DFT results

## tetragonal GaPdPt2 in P4/mmm
DFT-PBEsol results
remark: without LO-TO splitting
maximum zone-center phonon frequency (no LO-TO splitting): 224 cm⁻¹